First-principles data

## Rh1 Si1 (space group Pnma, no. 62), freestanding 1.28-nm-thick (001)-oriented thin film, 16-atomic-layer slab, Si-terminated on both sides, unrelaxed spacing of 0.93 Å to the subsurface Rh layer
r²SCAN results
optimized spacing between layers 1 and 2, counted from the top surface: 0.797 Å
optimized spacing between layers 2 and 3, counted from the top surface: 0.528 Å
optimized spacing between layers 3 and 4, counted from the top surface: 0.958 Å

## Al3 Pd2 (space group P3̄m1, no. 164), freestanding 1.9-nm-thick (101̄0)-oriented thin film, atomic layers: 16, termination: Al on both faces
r²SCAN results
optimized spacing between layers 1 and 2, counted from the top surface: 1.173 Å
optimized spacing between layers 2 and 3, counted from the top surface: 1.214 Å
optimized spacing between layers 3 and 4, counted from the top surface: 1.164 Å

## Si2 Ti1 (space group Cmcm, no. 63), freestanding 2.25-nm-thick (010)-oriented thin film, 16-atomic-layer slab, Si-terminated on both sides, unrelaxed spacing of 1.99 Å to the subsurface Ti layer
r²SCAN results
optimized spacing between layers 1 and 2, counted from the top surface: 2.108 Å
optimized spacing between layers 2 and 3, counted from the top surface: 0.449 Å
optimized spacing between layers 3 and 4, counted from the top surface: 1.639 Å

## NbSi2 (space group P6222), free-standing 0.79 nm thick (10-10) film, 11 atomic layers, both faces Si-terminated and cut 0.66 Å above the next Si layer
r²SCAN results
optimized spacing between layers 1 and 2, counted from the top surface: 0.432 Å
optimized spacing between layers 2 and 3, counted from the top surface: 0.679 Å
optimized spacing between layers 3 and 4, counted from the top surface: 0.729 Å